Calculations on YFeO₄ (space group I4₁/amd) with r2SCAN+U yield an unsigned quadrupole coupling constant (QCC) of O of 5.65 MHz and a highest ν_NQR(O) of 1.65 MHz.